Simulation summary

formula & space group & method & result \\
\hline
Al2CS & I-42d & r2SCAN+rVV10 & volume per atom 15 A^3/atom \\
monoclinic SnPd6Mn3 & C2/m, no. 12 & r2SCAN meta-GGA & net magnetization 0.0 μ_B/atom \\
orthorhombic RhSbTe & Pnma, no. 62 & r2SCAN meta-GGA & net magnetization 0.0 μ_B/atom \\
tetragonal Pt2Ni4P & P4/mmm, no. 123 & r2SCAN meta-GGA & theoretical density 12.46 g/cm^3; energy relative to the most stable decomposition products 66 meV/atom; cohesive energy E_c 4.99 eV per atom; D(E_F) 0.71 per eV per atom \\